Calculated properties

| crystal | case | theory | remark | mean internuclear distance r of the bonds taking part in the stretch [Å] | longitudinal interatomic force constant (Cartesian IFC) of the bond [eV/Å²] | H-bond length d(H···O) [Å] |
|---|---|---|---|---|---|---|
| α-cristobalite SiO2(101) with 4.9 single silanols per nm² | band of the O-H stretch of weakly hydrogen-bonded OH bonded to Si (one mode per cell) at the reacting site after the step O-H* + Hf(OiPr)4 → O-Hf(OiPr)3* + iPrOH, 1.6 nm² cell | r2SCAN+rVV10 | the product may have lower forms | 0.966 | 48.2 | 2.47 |